Ca₂ZnAl₆ (No. 12); HISS; volume 20.2 Å³ per atom
ZrNiCuSi2 (I-4m2); SOGGA; elastic constant C33 293.9 GPa; elastic constant C44 110.1 GPa; Poisson's ratio (Hill average) 0.276; longitudinal speed of sound in a polycrystal 6.783 km/s; transverse speed of sound in a polycrystal 3.773 km/s; elastic Debye temperature 524.2 K